HSE gives chromium replacing gallium in indium gallium zinc oxide InGaZnO₄ in P2/m (Ga and Zn ordered in rows, charge +1, spin 1, about Cs symmetry, nucleus: In with 6 O at 2.14 to 2.23 Å, 3.61 Å from the atom with the most spin, mean of 2 alike) (remark: the sign means little, as η is near 1) an indium-115 quadrupole coupling constant eQV_zz/h of 151 MHz and an EFG asymmetry parameter η of 0.97.